{"compound": "Ta₂NbSi₆ (001)", "space_group": "C222", "system": "13.2 Å film", "method": "GGA-PBE", "work function [eV]": 4.19}